{"compound": "Tb3Ru2Ge3", "space_group": "Cmcm", "method": "r²SCAN", "plasma energy [eV]": 2.14, "rms band velocity at the Fermi level [×10⁵ m/s]": 2.91, "bulk resistivity × electron mean free path [×10⁻¹⁶ Ω m²]": 33.6, "lowest Drude plasma frequency [eV]": 1.74, "largest principal value of ω_p [eV]": 2.69, "ρ_0λ along the best axis [×10⁻¹⁶ Ω m²]": 22.9}